Computed values

Formula & Symmetry & Case & Functional & Total energy per atom referenced to zero strain [meV per atom] & Direction-averaged in-plane stress σ$_{ip}$ (positive for tension) [GPa] \\
\hline
TaCu$_2$ & Fd$\bar{3}$m & biaxial ε$_∥$ = +1.6%, (110) plane & ADP (force field) & 3.208 & 2.566 \\